Simulation summary

Calculations on the oxidation of the Si–Sn bond in the SiGeSn cluster model SiF$_3$-SnH$_3$ by HO$_2$⁻ in water (3 further explicit waters, etchant at 1 mol/L, multistep oxidation) with LC-ωPBE-D3(BJ)/SMD//B3LYP-D4 (remark: this method missed its lab check) yield a Gibbs energy of the seventh transition state relative to the separated reactants (Sn-O forms, Si-Sn breaks, O-O breaks and 3 H transfers, 25 °C) of 3.0 kJ/mol.